r2SCAN+rVV10 gives the ligand transfer F* + SiH2Cl2 → Cl* + SiH2FCl, which hands Cl to a top Li atom (originally bonded to 5 F) on LiF(100) (1.18 nm² cell) (remark: the saddle may be that of another motion) a Bader charge of the reacting Li atom at the transition state of 0.91 e, a Bader charge of the reacting F atom at the transition state of -0.91 e, a Bader charge of the reacting Si atom at the transition state of 2.98 e and a Bader charge of the reacting Cl atom at the transition state of -0.80 e.